Simulation summary

Formula & Symmetry & Functional & Theoretical band-gap energy [eV] \\
\hline
monoclinic Cl$_{12}$Mn$_5$Ni & C2/m & HSE06 & 3.8 \\
GdIn & P4/mmm & r2SCAN & 0.0 \\
cubic Mg$_{23}$SnY$_6$ & Fm$\bar{3}$m & r2SCAN & 0.0 \\
monoclinic Ba$_2$O$_{11}$ScV$_3$ & P2$_1$/c & HSE06 & 4.8 \\
monoclinic Mo$_2$SbSe$_2$ & P2$_1$/m & HSE06 & 0.0 \\
tetragonal Ba$_2$CrO$_6$Sn & I4/mmm & HSE06 & 2.1 \\
cubic Cs$_2$F$_6$NaRu & Fm$\bar{3}$m & HSE06 & 2.7 \\
alpha-hafnium tungstate & - & HSE06 & 5.5 \\
C10H14MgN4O8 & P-1 & HSE06 & 4.8 \\
tetragonal Br$_7$Cs$_2$Cu & I4/mmm & HSE06 & 1.2 \\
monoclinic vanadium(III) fluoride (VF$_3$) & P2$_1$/c & HSE06 & 3.0 \\
C6H7NO2 & P-1 & HSE06 & 5.0 \\
tetragonal H$_{14}$N$_6$Na$_2$Ni & I4/m & HSE06 & 3.6 \\
tetragonal CaZn$_4$ & I4/mmm & r2SCAN & 0.0 \\
orthorhombic CuFrPaS$_3$ & Cmcm & HSE06 & 2.2 \\
orthorhombic Cu$_5$Pd$_6$V & Cmmm & r2SCAN & 0.0 \\